First-principles data

Compound  System  Functional  Remark  k∥-conserving fraction of electron reflection  R_inter (fraction of electrons reflected into another band)
L12 Al3Li(111) under a thin melt-quenched Al2O3 layer  layer of 50 atoms per nm², mean of 2 samples, 111 Å² surface cell  r²SCAN  not checked against measurements; a learned potential made the layer  0.32  0.53
fcc Cu(110) under a thin melt-quenched Cu2O layer  layer of 39 atoms per nm², mean of 2 samples, 108 Å² surface cell  r²SCAN  not checked against measurements; a learned potential made the layer  0.35  0.00
fluorite AuAl2(110) under a thin melt-quenched TiN layer  layer of 44 atoms per nm², mean of 2 samples, 153 Å² surface cell  r²SCAN  not checked against measurements; a learned potential made the layer; the bare face reconstructs in this cell; so thin a layer can crystallize, which makes the result depend on the cell  0.28  0.51
fcc Cu(110) roughened by a compact island of about half a monolayer of its own atoms  108 Å² surface cell  r²SCAN  not checked against measurements  0.53  0.00
Al-terminated L12 Al3Sc(100) roughened by a half-monolayer strip of its own atoms between two straight steps  steps about 12.3 Å apart, 100 Å² surface cell  r²SCAN  not checked against measurements  0.35  0.22
Si-terminated fluorite-type CoSi2(111) with one O adatom per surface cell  cut with its top layer 0.77 Å above the next (Co) layer, 147 Å² surface cell  r²SCAN  not checked against measurements  0.67  0.49
bcc Mo(110) roughened by 0.5 monolayer of its own atoms on random lattice sites  mean of 2 samples, 112 Å² surface cell  r²SCAN  not checked against measurements  0.30  0.44
CsCl-type NiAl(110) roughened by a two-layer-high mound of about one monolayer of its own atoms  93 Å² surface cell  r²SCAN  not checked against measurements  0.30  0.14